With r2SCAN, we obtain for Ti$_3$O$_2$N$_2$ [No. 65] a shear modulus G of 148 GPa and a Young's modulus E of 360 GPa.
With r²SCAN+rVV10, we obtain for Na$_{17}$Li$_3$H$_2$(CH$_3$)$_2$(CN$_2$)$_8$ [No. 1] a shear modulus G of 21 GPa and a Young's modulus E of 52 GPa.
With r²SCAN+rVV10, we obtain for Hf$_2$Te [No. 129] a shear modulus G of 39 GPa and a Young's modulus E of 93 GPa.
With r2SCAN, we obtain for BaPd2P2 [P4/mmm] a shear modulus G of 34 GPa and a Young's modulus E of 86 GPa.
Calculations on V$_3$NiO [No. 63] with r2SCAN yield a shear modulus G of 66 GPa and a Young's modulus E of 175 GPa.
Calculations on ordered In$_{0.5}$Ga$_{0.5}$N [No. 115] with r2SCAN yield a shear modulus G of 77 GPa and a Young's modulus E of 200 GPa.
Calculations on La$_5$Sn$_3$ [No. 193] with r2SCAN yield a shear modulus G of 26 GPa and a Young's modulus E of 67 GPa.
Calculations on V$_4$Pd$_2$C$_3$ [No. 164] with LDA yield a shear modulus G of 130 GPa and a Young's modulus E of 335 GPa.
Calculations on Co$_2$As$_2$O$_7$ [No. 14] with r2SCAN yield a shear modulus G of 50 GPa and a Young's modulus E of 130 GPa.
Calculations on SrCu2ZnSe3 [Pnma] with r2SCAN yield a shear modulus G of 15 GPa and a Young's modulus E of 40 GPa.
Calculations on ZrTaVIr$_3$Sn$_2$Bi [No. 8] with r2SCAN yield a shear modulus G of 66 GPa and a Young's modulus E of 175 GPa.
Calculations on Zr16Au17In15 [Fmm2] with r2SCAN yield a shear modulus G of 45 GPa and a Young's modulus E of 119 GPa.